Calculated properties

Compound, System, Theory, Remark, Result
water attack on cluster-modeled SnO2 (Sn(OH)3-OSn(OH)3) with Sn-O bond rupture in aqueous solution, hydrolytic cleavage in neat water with 3 additional explicit waters, r2SCAN-D4/SMD//B3LYP-D4, "this method missed its lab check; the metal has fewer neighbors than in many solids, so may react far more easily than its film; the metal may hold too few waters; ωB97M-V's barriers on metals are below measured ones; forms with a further bridge, which can be much lower, were left out", Gibbs free energy barrier at 25 °C (largest rise from the reactants or any preceding minimum) 47.0 kJ mol⁻¹; log10 of the per-bond transition state theory rate in s⁻¹ at 25 °C in pure H2O 4.6
cleavage of the Si–Si bond in the Si cluster model Si(OH)3-Si(SiH3)3 by aqueous HF2⁻, "associative attack at 1 molar etchant, with 3 more water molecules included explicitly", ωB97M-V/SMD//B3LYP-D4, this method missed its lab check, Gibbs free energy barrier at 25 °C (largest rise from the reactants or any preceding minimum) 41.8 kJ mol⁻¹; log10 of the per-bond transition state theory rate in s⁻¹ at 25 °C in 1 M etchant 5.5; log10 of the dilute-limit bimolecular TST rate constant per bond in M⁻¹ s⁻¹ at 25 °C 5.5
aqueous cleavage of the Si-N bond of Si(OSi(OH)3)(OH)2-NHSiH3 (a cluster model of nitride with silica on it) by HF2⁻ with NH4⁺, "associative mechanism, 3 additional explicit waters, preformed etchant complex at 1 mol/L", ωB97M-V/C-PCM//B3LYP-D4, this method missed its lab check; ωB97M-V's Si-N barriers are far below those from measured etch rates, Gibbs free energy barrier at 25 °C (largest rise from the reactants or any preceding minimum) 47.9 kJ mol⁻¹; lg(k/s⁻¹) per bond from Eyring theory at 25 °C and c(preassociated etchant) = 1 mol/L 4.4
hydrolysis of the B-O bond in B(OH)2-OSi(OH)3 (a borosilicate glass cluster model) by water in aqueous solution, "no extra explicit H2O, [etchant] = 1 M, direct route, no adduct", ωB97M-V/C-PCM//B3LYP-D4, this method missed its lab check, Gibbs free energy barrier at 25 °C (largest rise from the reactants or any preceding minimum) 151.7 kJ mol⁻¹; log10 of the per-bond transition state theory rate in s⁻¹ at 25 °C in pure H2O -13.8
NH2O⁻ attack on SiH2(SiH3)-H (a cluster representing silicon) with Si–H cleavage in water, "associative attack at 1 molar etchant, with 3 more water molecules included explicitly", LC-ωPBE-D3(BJ)/SMD//B3LYP-D4, this method missed its lab check, Gibbs free energy barrier at 25 °C (largest rise from the reactants or any preceding minimum) 70.9 kJ mol⁻¹; log10 of the per-bond transition state theory rate in s⁻¹ at 25 °C in 1 M etchant 0.4
"WO2(OH)-OWO2OH + H2C2O4 W-O bond-cleavage step in water, on a cluster model of WO3", "3 additional explicit water molecules, 1 M etchant, alternative to the lowest pathway found, incoming group binds to the metal first", PBE0-D3(BJ)/SMD//B3LYP-D4, "this method missed its lab check; rough, as a constrained structure stands in for a saddle; the metal has fewer neighbors than in many solids, so may react far more easily than its film; the metal may hold too few waters; ωB97M-V's barriers on metals are below measured ones; forms with a further bridge, which can be much lower, were left out", Gibbs free energy barrier at 25 °C (largest rise from the reactants or any preceding minimum) 47.5 kJ mol⁻¹
the aqueous cleavage of the Al-As bond of Al(OH)2(H2O)-AsH2 (a cluster model of AlAs) by HCl, "3 further explicit waters, etchant at 1 mol/L, its parts already together, an alternative to the lowest path found, a path on which the metal first binds the new group", r2SCAN-D4/SMD//B3LYP-D4, "this method missed its lab check; the metal has fewer neighbors than in many solids, so may react far more easily than its film; the metal may hold too few waters; ωB97M-V's barriers on metals are below measured ones", Gibbs free energy barrier at 25 °C (largest rise from the reactants or any preceding minimum) 39.0 kJ mol⁻¹
"Si-O scission in Si(CH2CH2CF3)(OH)2-OSiH3 by H3O⁺-mediated hydrolysis in water, modelling a low-k film or a silane-derived monolayer", "associative attack at 1 molar etchant, with 3 more water molecules included explicitly", r2SCAN-D4/SMD//B3LYP-D4, "this method missed its lab check; probably too high, as the hydronium must stay beside the bond", Gibbs free energy barrier at 25 °C (largest rise from the reactants or any preceding minimum) 92.0 kJ mol⁻¹; log10 of the per-bond transition state theory rate in s⁻¹ at 25 °C in 1 M etchant -3.3
the aqueous oxidation of the Si-H bond of SiH2(CH3)-H (a cluster model of hydrogen-rich SiC or SiCO) by H2O2, "3 further explicit waters, etchant at 1 mol/L, one-step oxidation", DLPNO-CCSD(T)/CBS//B3LYP-D4 plus ωB97M-V/SMD solvation, this method missed its lab check, Gibbs free energy barrier at 25 °C (largest rise from the reactants or any preceding minimum) 147.5 kJ mol⁻¹; log10 of the per-bond transition state theory rate in s⁻¹ at 25 °C in 1 M etchant -13.0
combined attack of H3PO4 and H3O⁺ on a Si(OSiH3)3-OH cluster representing SiO2 with Si–O bond rupture in aqueous medium, "associative mechanism, 3 additional explicit waters, preformed etchant complex at 1 mol/L", LC-ωPBE-D3(BJ)/SMD//B3LYP-D4, this method missed its lab check, Gibbs free energy barrier at 25 °C (largest rise from the reactants or any preceding minimum) 62.4 kJ mol⁻¹; lg(k/s⁻¹) per bond from Eyring theory at 25 °C and c(preassociated etchant) = 1 mol/L 1.9
"aqueous Si(OH)2F-OSiH3 + OH⁻ reaction (Si–O cleavage, SiO2 cluster model)", "6 additional explicit water molecules, 1 M etchant, associative pathway, not the lowest path found", r2SCAN-D4/SMD//B3LYP-D4, this method missed its lab check, Gibbs free energy barrier at 25 °C (largest rise from the reactants or any preceding minimum) 53.6 kJ mol⁻¹
the aqueous cleavage of the Sn-O bond of Sn(CH3)(OH)2-OSn(OH)2CH3 (a cluster model of a tin-oxo resist) by HO2⁻ (keeping its O-O bond), "3 further explicit waters, etchant at 1 mol/L, an alternative to the lowest path found, a path on which the metal first binds the new group", ωB97M-V/SMD//B3LYP-D4, "this method missed its lab check; the metal has fewer neighbors than in many solids, so may react far more easily than its film; the metal may hold too few waters; ωB97M-V's barriers on metals are below measured ones; forms with a further bridge, which can be much lower, were left out", Gibbs free energy barrier at 25 °C (largest rise from the reactants or any preceding minimum) 41.8 kJ mol⁻¹
the aqueous cleavage of the Si-O bond of Si(OH)3-OTi(OH)3 (a cluster model of a silicate of Ti) by HF with H3O⁺, "3 further explicit waters, etchant at 1 mol/L, its parts already together, associative path", ωB97M-V/SMD//B3LYP-D4, "this method missed its lab check; the metal has fewer neighbors than in many solids, so may react far more easily than its film; the metal may hold too few waters; forms with a further bridge, which can be much lower, were left out", Gibbs free energy barrier at 25 °C (largest rise from the reactants or any preceding minimum) 29.8 kJ mol⁻¹; lg(k/s⁻¹) per bond from Eyring theory at 25 °C and c(preassociated etchant) = 1 mol/L 7.6
"SiF3-CH2Cl cluster (modelling a low-k film, as deposited or after a plasma) undergoing Si-C bond cleavage by HF2⁻ in water", "associative attack at 1 molar etchant, with 3 more water molecules included explicitly", ωB97M-V/SMD//B3LYP-D4, this method missed its lab check, Gibbs free energy barrier at 25 °C (largest rise from the reactants or any preceding minimum) 85.8 kJ mol⁻¹; log10 of the per-bond transition state theory rate in s⁻¹ at 25 °C in 1 M etchant -2.2; log10 of the dilute-limit bimolecular TST rate constant per bond in M⁻¹ s⁻¹ at 25 °C 0.6
aqueous cleavage of the Si-O bond of Si(NH2)(OH)2-OSiH3 (a cluster model of silicon oxynitride) by HO2⁻ (keeping its O-O bond), "3 additional explicit water molecules, 1 M etchant, associative pathway, not the lowest path found", DLPNO-CCSD(T)/CBS//B3LYP-D4 plus ωB97M-V/SMD solvation, this method missed its lab check, Gibbs free energy barrier at 25 °C (largest rise from the reactants or any preceding minimum) 53.7 kJ mol⁻¹
aqueous-phase Ta–N bond scission by F⁻ in the model cluster TaO(OH)2-NHTaO(OH)2 for the oxidised surface of tantalum nitride, "plus 3 explicit H2O, etchant conc. 1 M, route beginning with attachment of the incoming group to the metal", LC-ωPBE-D3(BJ)/SMD//B3LYP-D4, "this method missed its lab check; the metal has fewer neighbors than in many solids, so may react far more easily than its film; the metal may hold too few waters; ωB97M-V's barriers on metals are below measured ones; forms with a further bridge, which can be much lower, were left out", Gibbs free energy barrier at 25 °C (largest rise from the reactants or any preceding minimum) 44.0 kJ mol⁻¹; log10 of the per-bond transition state theory rate in s⁻¹ at 25 °C in 1 M etchant 5.1
Si–O bond cleavage in the silicon oxynitride cluster model Si(NH2)(OH)2-OSiH3 by H2PO4⁻ in aqueous solution, "3 additional explicit water molecules, 1 M etchant, associative pathway, not the lowest path found", ωB97M-V/SMD//B3LYP-D4, this method missed its lab check, Gibbs free energy barrier at 25 °C (largest rise from the reactants or any preceding minimum) 83.7 kJ mol⁻¹
aqueous oxidation of the Si-P bond of SiH2(OH)-PH2 (a cluster model of phosphorus-doped silicon) by H2O2 with HF, "3 extra explicit H2O, preassociated etchant at 1 mol/L, multistep oxidation", LC-ωPBE-D3(BJ)/SMD//B3LYP-D4, this method missed its lab check, Gibbs free energy barrier at 25 °C (largest rise from the reactants or any preceding minimum) 112.4 kJ mol⁻¹; lg(k/s⁻¹) per bond from Eyring theory at 25 °C and c(preassociated etchant) = 1 mol/L -6.9
Si–N bond-breaking reaction of Si(NH2)F2-NHSiH3 (a cluster representing silicon nitride) with HF and HCl in water, "associative mechanism, 3 additional explicit waters, preformed etchant complex at 1 mol/L", PBE0-D3(BJ)/SMD//B3LYP-D4, "this method missed its lab check; probably overstates the barrier, as another protonated group would leave first; ωB97M-V's Si-N barriers are far below those from measured etch rates", Gibbs free energy barrier at 25 °C (largest rise from the reactants or any preceding minimum) 56.3 kJ mol⁻¹; lg(k/s⁻¹) per bond from Eyring theory at 25 °C and c(preassociated etchant) = 1 mol/L 2.9
Si-C bond-breaking step in wet etching of low-k OSG (modeled by the Si(OH)3-CH3 cluster) by aqueous F⁻, "associative attack at 1 molar etchant, with 6 more water molecules included explicitly", ωB97M-V/C-PCM//B3LYP-D4, this method missed its lab check, Gibbs free energy barrier at 25 °C (largest rise from the reactants or any preceding minimum) 150.2 kJ mol⁻¹; log10 of the per-bond transition state theory rate in s⁻¹ at 25 °C in 1 M etchant -13.5
the aqueous cleavage of the Si-N bond of Si(OSi(OH)3)(OH)2-NHSiH3 (a cluster model of nitride with silica on it) by H2F3⁻, "3 further explicit waters, etchant at 1 mol/L, associative path", PBE0-D3(BJ)/SMD//B3LYP-D4, this method missed its lab check; ωB97M-V's Si-N barriers are far below those from measured etch rates, Gibbs free energy barrier at 25 °C (largest rise from the reactants or any preceding minimum) 36.1 kJ mol⁻¹; log10 of the per-bond transition state theory rate in s⁻¹ at 25 °C in 1 M etchant 6.5
the aqueous oxidation of the Si-Si bond of Si(OH)3-SiH2BH3⁻ (a cluster model of boron-doped silicon) by H2O2, "3 further explicit waters, etchant at 1 mol/L, an alternative to the lowest path found, multistep oxidation", LC-ωPBE-D3(BJ)/SMD//B3LYP-D4, this method missed its lab check, Gibbs free energy barrier at 25 °C (largest rise from the reactants or any preceding minimum) 142.8 kJ mol⁻¹
Si–H bond oxidation in SiH(OH)2-H by aqueous H2O2, "3 addl. explicit H2O, 1 M etchant, alt. path (not lowest found), stepwise oxidation", r2SCAN-D4/SMD//B3LYP-D4, this method missed its lab check, Gibbs free energy barrier at 25 °C (largest rise from the reactants or any preceding minimum) 65.7 kJ mol⁻¹
oxidation of the In–P bond in the InP cluster model In(OH)2(H2O)-PH2 by H2O2 in aqueous solution, "with 2 extra water molecules treated explicitly, 1 mol L⁻¹ etchant, oxidation via a multistep mechanism", PBE0-D3(BJ)/SMD//B3LYP-D4, "this method missed its lab check; B3LYP-D4 and ωB97M-V disagree, so the saddle may be misplaced; the metal has fewer neighbors than in many solids, so may react far more easily than its film; the metal may hold too few waters; ωB97M-V's barriers on metals are below measured ones", Gibbs free energy barrier at 25 °C (largest rise from the reactants or any preceding minimum) 102.5 kJ mol⁻¹; log10 of the per-bond transition state theory rate in s⁻¹ at 25 °C in 1 M etchant -5.2
the aqueous cleavage of the In-O bond of InF2(H2O)-OIn(OH)2(H2O) (a cluster model of In2O3) by HF with H3O⁺, "3 further explicit waters, etchant at 1 mol/L, its parts already together, a path on which the metal first binds the new group", r2SCAN-D4/SMD//B3LYP-D4, "this method missed its lab check; the metal has fewer neighbors than in many solids, so may react far more easily than its film; the metal may hold too few waters; ωB97M-V's barriers on metals are below measured ones; forms with a further bridge, which can be much lower, were left out", Gibbs free energy barrier at 25 °C (largest rise from the reactants or any preceding minimum) 49.0 kJ mol⁻¹; lg(k/s⁻¹) per bond from Eyring theory at 25 °C and c(preassociated etchant) = 1 mol/L 4.2
"aqueous-phase Hf–O bond scission in the cluster model Hf(OH)3–OY(OH)2(H2O) of doped or mixed HfO2, etchant H2O2 with its O–O bond unbroken", "3 additional explicit water molecules, 1 M etchant, alternative to the lowest pathway found, incoming group binds to the metal first", ωB97M-V/SMD//B3LYP-D4, "this method missed its lab check; the metal has fewer neighbors than in many solids, so may react far more easily than its film; the metal may hold too few waters; ωB97M-V's barriers on metals are below measured ones; forms with a further bridge, which can be much lower, were left out", Gibbs free energy barrier at 25 °C (largest rise from the reactants or any preceding minimum) 66.5 kJ mol⁻¹
aqueous HF plus H3O⁺ etching step breaking the Si-O bond of Si(CH2Cl)(CH3)2-OSiH3 (silylated oxide or low-k film cluster model), "3 more waters included explicitly, 1 mol dm⁻³ etchant with its components already associated, proceeds directly with no adduct", r2SCAN-D4/SMD//B3LYP-D4, this method missed its lab check, Gibbs free energy barrier at 25 °C (largest rise from the reactants or any preceding minimum) 81.2 kJ mol⁻¹; lg(k/s⁻¹) per bond from Eyring theory at 25 °C and c(preassociated etchant) = 1 mol/L -1.4
the aqueous cleavage of the Hf-N bond of HfF3-NHHf(OH)3 (a cluster model of the oxidised surface of a nitride of Hf) by HF with H3O⁺, "3 further explicit waters, etchant at 1 mol/L, its parts already together, a path on which the metal first binds the new group", PBE0-D3(BJ)/SMD//B3LYP-D4, "this method missed its lab check; the metal has fewer neighbors than in many solids, so may react far more easily than its film; the metal may hold too few waters; ωB97M-V's barriers on metals are below measured ones; forms with a further bridge, which can be much lower, were left out", Gibbs free energy barrier at 25 °C (largest rise from the reactants or any preceding minimum) 54.6 kJ mol⁻¹; lg(k/s⁻¹) per bond from Eyring theory at 25 °C and c(preassociated etchant) = 1 mol/L 3.2
"aqueous Ge(OH)3-OGe(OH)3 + HF2⁻ reaction (Ge–O cleavage, GeO2 cluster model)", "associative attack at 1 molar etchant, with 3 more water molecules included explicitly", ωB97M-V/C-PCM//B3LYP-D4, this method missed its lab check, Gibbs free energy barrier at 25 °C (largest rise from the reactants or any preceding minimum) 24.4 kJ mol⁻¹; log10 of the per-bond transition state theory rate in s⁻¹ at 25 °C in 1 M etchant 8.5
the aqueous cleavage of the Si-O bond of Si(OH)3-OB(OH)3⁻ (a cluster model of borosilicate glass) by F⁻ with NH4⁺, "3 further explicit waters, etchant at 1 mol/L, its parts already together, associative path", PBE0-D3(BJ)/SMD//B3LYP-D4, this method missed its lab check, Gibbs free energy barrier at 25 °C (largest rise from the reactants or any preceding minimum) 52.4 kJ mol⁻¹; lg(k/s⁻¹) per bond from Eyring theory at 25 °C and c(preassociated etchant) = 1 mol/L 3.6
aqueous cleavage of the Si-O bond of Si(OH)F2-OH by F⁻ with NH4⁺, "associative alternative to the most favorable pathway found, 1 M etchant as a preformed complex, 3 added explicit waters", ωB97M-V/SMD//B3LYP-D4, this method missed its lab check, Gibbs free energy barrier at 25 °C (largest rise from the reactants or any preceding minimum) 62.5 kJ mol⁻¹
"silicon nitride Si-N scission by HF2⁻ with NH4⁺ (aqueous, cluster model Si(NHSiH3)2(NH2)-NH2)", "associative alternative to the most favorable pathway found, 1 M etchant as a preformed complex, 3 added explicit waters", ωB97M-V/C-PCM//B3LYP-D4, this method missed its lab check; ωB97M-V's Si-N barriers are far below those from measured etch rates, Gibbs free energy barrier at 25 °C (largest rise from the reactants or any preceding minimum) 46.1 kJ mol⁻¹